{"compound": "Si dangling bond back-bonded to three O atoms near the Si(001)/SiO2 interface, model 3", "system": "3.6 Å into the amorphous SiO2 from interface 2, total charge 0, reaction: Si• + H2O → Si-OH + H", "method": "r²SCAN+rVV10", "remark": "one path at one site in one model; the released atom ends up bonded, not free; not checked against measurements", "barrier for the forward reaction [eV]": 0.93}
{"compound": "a Si dangling bond (backed by three C) near the interface of SiO2 on the polar faces of 4H-SiC (model 3)", "system": "0.6 Å into the 4H-SiC from interface 1, the Si face, (0001), of 4H-SiC against SiO2, total charge 0, reaction: Si• + H2 → Si-H + H", "method": "RPBE", "remark": "one path at one site in one model; the released atom ends up bonded, not free; the reactants have a lower arrangement; the same calculation in HSE06 missed its lab check", "barrier for the forward reaction [eV]": 0.29, "total-energy change from initial to final state [eV]": -1.57}